First-principles data

formula, case, theory, remark, result
a-In-Ga-O (cation ratio In:Ga = 1:2), "Ga atom (bonded to 4 O; 3.57 Å from the defect) at interstitial H (charge -1; as H on metal; nearest metals Ga at 1.7 Å, In at 2.1 Å, Ga at 2.5 Å, Ga at 3.1 Å and Ga at 3.4 Å)", r2SCAN, such values missed their lab check; a learned potential made the glass; usually not the lowest form at this charge, ⁷¹Ga C_Q 20.8 MHz; EFG asymmetry parameter η 0.44
a-InGaZnO4 cooled at a rate of 3 × 10¹² K/s, "Ga atom (bonded to 4 O; 3.95 Å from the defect) at an O vacancy (charge +2; the missing O was bonded to 1 Ga and 2 Zn; nearest metals Zn at 2.2 Å, Ga at 2.7 Å, Zn at 2.8 Å, Zn at 3.0 Å and Ga at 3.5 Å)", LAK on r²SCAN geometries, such values missed their lab check; a learned potential made the glass; includes a lasting rearrangement of the glass, ⁷¹Ga C_Q 14.6 MHz
a-Ga-Zn-O (cation ratio Ga:Zn = 2:1), "Ga atom (bonded to 5 O; 3.79 Å from the defect) at an O vacancy (charge 0; the missing O was bonded to 2 Ga and 1 Zn; nearest metals Ga at 1.5 Å, Ga at 1.6 Å, Zn at 1.6 Å, Zn at 3.7 Å and Ga at 3.8 Å)", HSE06 on r²SCAN geometries, such values missed their lab check; a learned potential made the glass, ⁷¹Ga C_Q 14.6 MHz
amorphous Ga2O3, "Ga atom (bonded to 5 O at 1.84 to 2.09 Å), defect-free, quenched sample 6", HSE06 on r²SCAN geometries, such values missed their lab check; a learned potential made the glass, ⁷¹Ga C_Q 9.3 MHz
a-Ga-Zn-O (cation ratio Ga:Zn = 1:1), "Ga atom (with a share of the trapped electrons; neighbours O at 1.88 and 1.92 Å; H at 1.69 Å; nearest metal Ga at 2.47 Å; 1.09 Å from the defect) at an O vacancy holding one H (charge -1; as H on metal; the missing O was bonded to 2 Ga and 2 Zn; nearest metals Ga at 1.1 Å, Ga at 1.7 Å, Zn at 2.3 Å, Zn at 2.4 Å and Zn at 3.5 Å)", r2SCAN, such values missed their lab check; a learned potential made the glass; metals trap two of the electrons, ⁷¹Ga C_Q 12.7 MHz; EFG asymmetry parameter η 0.50
a-Ga-Zn-O (cation ratio Ga:Zn = 5:1), "Ga atom (bonded to 4 O; 2.93 Å from the defect) at an O vacancy (charge +2; the missing O was bonded to 2 Ga and 1 Zn; nearest metals Ga at 2.1 Å, Ga at 2.5 Å, Zn at 2.6 Å, Ga at 2.9 Å and Ga at 3.3 Å)", r2SCAN, such values missed their lab check; a learned potential made the glass; includes a lasting rearrangement of the glass, ⁷¹Ga C_Q 13.0 MHz; EFG asymmetry parameter η 0.35
a-In-Ga-O (cation ratio In:Ga = 1:5), "Ga atom (neighbours O at 1.81, 1.84, 1.85 and 1.88 Å; nearest metal Ga at 2.99 Å; 2.52 Å from the defect) at interstitial H (charge +1; as a hydroxyl; nearest metals Ga at 2.3 Å, Ga at 2.5 Å, Ga at 2.7 Å, In at 2.9 Å and In at 3.1 Å)", LAK on r²SCAN geometries, such values missed their lab check; a learned potential made the glass, ⁷¹Ga C_Q 19.7 MHz; EFG asymmetry parameter η 0.47
amorphous oxide with a metal composition of In:Ga:Zn = 1:4:1, "Ga atom (bonded to 4 O at 1.84 to 1.88 Å), defect-free, quenched sample 6", HSE06 on r²SCAN geometries, such values missed their lab check; a learned potential made the glass, ⁷¹Ga C_Q -9.2 MHz
amorphous In-Ga-Zn oxide (In:Ga:Zn = 2:3:1), "Ga atom (bonded to 5 O; 3.50 Å from the defect) at interstitial H (charge -1; as H on metal; nearest metals Ga at 1.6 Å, In at 1.9 Å, Ga at 2.9 Å, In at 3.3 Å and Ga at 3.4 Å)", HSE06 on r²SCAN geometries, such values missed their lab check; a learned potential made the glass; usually not the lowest form at this charge; includes a lasting rearrangement of the glass, ⁷¹Ga C_Q -31.6 MHz
amorphous oxide with a metal composition of In:Ga:Zn = 3:2:1, "Ga atom (bonded to 5 O; 2.45 Å from the defect) at interstitial H (charge +1; as a hydroxyl; nearest metals Ga at 2.4 Å, In at 2.6 Å, Ga at 2.7 Å, Ga at 2.7 Å and In at 3.2 Å)", r2SCAN, such values missed their lab check; a learned potential made the glass, ⁷¹Ga C_Q -17.4 MHz; EFG asymmetry parameter η 0.74
a-In-Ga-O (cation ratio In:Ga = 1:1), "Ga atom (with a share of the trapped electrons; neighbours O at 1.82, 1.99, 2.01 and 2.09 Å; nearest metal Ga at 2.40 Å; 2.59 Å from the defect) at interstitial H (charge -1; as a hydroxyl; nearest metals Ga at 2.6 Å, In at 2.6 Å, In at 2.6 Å, Ga at 3.1 Å and In at 3.2 Å)", HSE06 on r²SCAN geometries, "such values missed their lab check; a learned potential made the glass; it may ionize in a larger cell; metals trap two of the electrons, and in HSE06 such forms are almost never as stable as charge +1; includes a lasting rearrangement of the glass", ⁷¹Ga C_Q -24.5 MHz; EFG asymmetry parameter η 0.33
amorphous oxide with a metal composition of In:Ga:Zn = 4:2:3, "Ga atom (with a share of the trapped electrons; neighbours O at 1.90, 1.94 and 1.99 Å; nearest metal Zn at 2.68 Å; 1.66 Å from the defect) at an O vacancy holding one H (charge -1; as H on metal; the missing O was bonded to 1 In, 1 Ga and 2 Zn; nearest metals Zn at 1.6 Å, Ga at 1.7 Å, Zn at 2.0 Å, In at 2.6 Å and Zn at 3.2 Å)", LAK on r²SCAN geometries, "such values missed their lab check; a learned potential made the glass; it may ionize in a larger cell; metals trap two of the electrons, and in HSE06 such forms are almost never as stable as charge +1", ⁷¹Ga C_Q -17.1 MHz; EFG asymmetry parameter η 0.68